Computed values

Cu2GeSe3 (space group P31m), bismuth replacing germanium, 1/6 substitution | HSE06 | ΔE_sub 0.01 eV
Sc2Te3 (space group P-1), yttrium replacing scandium (site 2 of 5), 1/16 substitution | r²SCAN+SOC (remark: doubtful: it includes the strain energy of another functional's geometry) | ΔE_sub -0.50 eV
ZnNi3Sc2 (space group P63/mmc), titanium replacing scandium, 1/12 substitution | MS-PBEl (remark: doubtful: it includes the strain energy of another functional's geometry) | ΔE_sub 0.55 eV
Cr3Ge (space group Pm-3n), Fe substituting for Ge, 1 in 8 | r²SCAN | ΔE_sub 1.05 eV
SrIr2As2 (space group I4/mmm), Si substituting for As, 1 in 10 | PET-MAD-S 1.6 (machine-learned potential) | ΔE_sub -0.61 eV
D03 AlCu3, cobalt replacing aluminum, 1/8 substitution | PBEsol (remark: doubtful) | ΔE_sub 1.51 eV
ZnNi2SrF8 (space group Cmmm), sulfur replacing fluorine (next to 2 Ni and 1 Zn), 1/32 substitution | HSE06 | ΔE_sub 4.24 eV
La4Te7 (space group Cmm2), bromine replacing tellurium (5-fold site), 1/21 substitution | BEEF-vdW (remark: doubtful: it includes the strain energy of another functional's geometry) | ΔE_sub -0.56 eV
Al2Te2BrI (space group Cm), phosphorus replacing tellurium (site 1 of 2), 1/12 substitution | r²SCAN+D3(BJ) | ΔE_sub 1.70 eV
Hf4SeS (space group P-6m2), Zr substituting for Hf (3-fold site), 1 in 16 | LDA (remark: doubtful: it includes the strain energy of another functional's geometry) | ΔE_sub -0.05 eV
Al8C3N4 (space group R-3m), magnesium replacing aluminum (next to 3 C), 1/24 substitution | LDA (remark: doubtful: it includes the strain energy of another functional's geometry) | ΔE_sub 3.42 eV
Co (space group Fm-3m), substitutional beryllium atom, 1/27 substitution | GAM | ΔE_sub 0.12 eV
Rh6SrGeAs3 (space group P-6m2), tin replacing arsenic, 1/9 substitution | r²SCAN | ΔE_sub 0.57 eV
OsK2Cs2O4 (space group C2/m), indium replacing osmium, 1/4 substitution | PBEsol | ΔE_sub 0.14 eV
AgRhMg6 (space group C2/m), indium replacing magnesium (13-fold site), 1/24 substitution | r²SCAN | ΔE_sub -0.18 eV
CuBaAs (space group P213), lanthanum replacing barium, 1/16 substitution | MACE-MPA-0 (machine-learned potential) | ΔE_sub 0.03 eV
ZnPd2Pt5 (space group I4/mmm), gold replacing platinum (next to 8 Pt and 4 Zn), 1/25 substitution | r²SCAN | ΔE_sub 0.60 eV
WTiZr3Si3 (space group P-6c2), niobium replacing titanium, 1/4 substitution | mBEEF (remark: doubtful: it includes the strain energy of another functional's geometry) | ΔE_sub 0.17 eV
Ag3NO3Se (space group R3c), bromine replacing oxygen, 1/12 substitution | PBEsol | ΔE_sub 0.84 eV
IrLa3O7 (space group Cmcm), platinum replacing iridium, 1/4 substitution | r²SCAN | ΔE_sub 0.63 eV
Ta3Si5C8 (space group Pm), boron replacing silicon (site 3 of 5), 1/10 substitution | BEEF-vdW (remark: doubtful: it includes the strain energy of another functional's geometry) | ΔE_sub 1.14 eV
WNbTa2S8 (space group P3m1), phosphorus replacing sulfur (site 4 of 8), 1/32 substitution | GAM (remark: doubtful: it includes the strain energy of another functional's geometry) | ΔE_sub 1.78 eV
ScPt2Ag (space group I4/mmm), Zr substituting for Sc, 1 in 8 | r²SCAN | ΔE_sub 0.11 eV
Pb2TlLiO6 (space group R3), indium replacing lead (site 2 of 2), 1/8 substitution | HSE06 (remark: doubtful: it includes the strain energy of another functional's geometry) | ΔE_sub 0.12 eV
Al4In4P5Sb3 (space group Pm), silicon replacing phosphorus (site 4 of 5), 1/10 substitution | PET-OMat-S (machine-learned potential) | ΔE_sub 1.35 eV
cubic perovskite TaKO3, tin replacing tantalum, 1/8 substitution | PBEsol | ΔE_sub 6.38 eV
Ag5Au7 (space group C2/m), zinc replacing silver (next to 5 Ag and 7 Au), 1/15 substitution | HSE06 | ΔE_sub -0.37 eV
MoWGeSi3 (space group P4mm), gallium replacing silicon (next to 4 Ge, 1 Mo, 1 Si and 4 W), 1/12 substitution | PET-MAD-S 1.6 (machine-learned potential) | ΔE_sub 0.31 eV
Pb3O4 (space group Pbam), iridium replacing lead (site 1 of 2), 1/12 substitution | MACE-MPA-0 (machine-learned potential) | ΔE_sub 0.52 eV
Al3GaP2As2 (space group P-4m2), indium replacing aluminum (next to 4 As), 1/12 substitution | HSE06 | ΔE_sub 0.74 eV
AlB3P4 (space group R3m), nitrogen replacing phosphorus (site 3 of 4), 1/16 substitution | PBEsol | ΔE_sub -2.46 eV
CaMgGa2 (space group P4/mmm), Ag substituting for Mg, 1 in 8 | HSE06 | ΔE_sub 0.43 eV